Compound, Symmetry, Theory, Mixing enthalpy with respect to Pmm2 InGa3NAs3 and Pmm2 InAl3NAs3 [meV atom⁻¹]
monoclinic In2Al3Ga3N2As6, No. 5, PBE, 2.189